Calculated properties

Compound; Space group; Case; Functional; Remark; Calculated band gap [eV]
Al₃BAs₄; Cm; -; GW (G0W0@r2SCAN); -; 1.64
BaSiTe₃; P1̄; -; DFT-HSE06; -; 1.79
BaZrNb₂O₈; P3̄m1; (101̄0) slab, 5.1 Å slab; WC; -; 1.29
Cu₂Ga₂Te₃S; C2; -; DFT (LDA); -; 0.43
HCoOCl; P6₃mc; (112̄0) slab, 6.6 Å slab; DFT-HSE06; -; 4.26
Sr₅AgZn₄; P4/mmm; (110) slab, 8.1 Å slab; DFT-HSE06; -; 0.00
Au8Zn2Sn; C2/m; (110) surface, 7.7 Å film; DFT-PBEsol; -; 0.00
VSn₂; -; (0001)-oriented film, thickness: approx. 7 Å; DFT-r2SCAN; -; 0.00
Sn₃Pb₃O₈; Pm; -; DFT-PBEsol; doubtful: the gap is so narrow that the bands may be crossed or inverted; 0.04
MgZn₄Se₄Te; Imm2; (010) slab, 4.1 Å slab; DFT-HSE06; -; 2.94
Sc₃GeTe₂; Fddd; -; HISS; -; 0.00
Li3Hg2In3SeS7; P1; -; HISS; -; 2.76